DFT results

[G0W0 with the Wannier-Mott model (from r2SCAN)] Tl2MgSiSe4 (Cm): G0W0-BSE energy of the first direct exciton = 2.51 eV
[G0W0 with the Wannier-Mott model (from r2SCAN)] Sr2LuIn3O8 (Pmn21): G0W0-BSE energy of the first direct exciton = 4.27 eV
[G0W0 with the Bethe-Salpeter equation (from r2SCAN)] Y2O2(O2) (C2/m): G0W0-BSE energy of the first direct exciton = 4.85 eV, theoretical exciton binding energy included in the optical gap = 1.86 eV
[G0W0 with the Wannier-Mott model (from r2SCAN)] CaAl2Se4 (Cccm): G0W0-BSE energy of the first direct exciton = 4.49 eV
[G0W0 with the Wannier-Mott model (from r2SCAN)] TlInCl2 (P2_1/m): G0W0-BSE energy of the first direct exciton = 2.96 eV